Simulation summary

Formula	Space group	System	Functional	Remark	Three-axis average of the transverse orbital MR at a field-mean free path product of 100 T nm [%]	Three-axis average of the transverse orbital MR at a field-mean free path product of 1000 T nm [%]	Orbital Δρ<sub>∥</sub>/ρ<sub>0</sub> averaged over three axes at Bℓ = 100 T·nm [%]	Orbital Δρ<sub>∥</sub>/ρ<sub>0</sub> averaged over three axes at Bℓ = 1000 T·nm [%]
C15b AuBe<sub>5</sub>	-	r2SCAN structure	r2SCAN+SOC + Boltzmann transport with a constant mean free path	not checked against measurements	0.27	17	0.20	8.0
YWC<sub>2</sub>	Pnma, #62	r2SCAN structure, axes b < a < c	PBEsol + Boltzmann transport with a constant mean free path	not checked against measurements	2.3	62	0.93	20